{"compound": "antifluorite lithium oxide", "system": "at 3 GPa", "method": "DFT-PBEsol", "lowest optical phonon at the zone centre (negative if imaginary) [cm⁻¹]": 479.1, "mean lattice thermal conductivity at 300 K [W/(m K)]": 27.13, "mean lattice thermal conductivity at 300 K with a single isotope of each element [W/(m K)]": 28.29}
{"compound": "Ga1 In1 N2", "space_group": "#160", "method": "DFT-PBEsol", "volume [Å³ per atom]": 13.4}